DFT results

[r2SCAN+rVV10] model SiOCH surface (methylated a-SiO2, 2.8 Si-CH3 and 1.4 OH per nm²) bearing O-MoCl4* formed from O-H* and MoCl5 with release of HCl, reaction MoCl4* + H2 → MoHCl3* + HCl, 1.45 nm² cell (remark: not checked against measurements; from a constrained structure, not a true saddle; one patch of a glass that a learned potential made; the reference surface relaxed to a lower form; the slab may have a lower form): activation barrier (from the adsorbed state) = 0.77 eV, transition-state energy (relative to the separated reactants) = 0.74 eV
[r2SCAN+rVV10] Si(001)-(2×1):H surface, apart from the reacting sites, reaction BCl3(g) → BCl2* + Cl* (dissociative adsorption) at the two atoms of one dimer (bare Si and bare Si), 2.36 nm² cell (remark: this method missed its lab check on barriers; no saddle was found): activation barrier (from the start of the path) = 0.00 eV